compound & space group & method & formation enthalpy [eV atom⁻¹] \\
\hline
monoclinic InSbS$_3$ & #12 & PBE+D3(BJ) & -0.48 \\
Mn2Nb2O7 & Fd-3m & PBE+U & -2.60 \\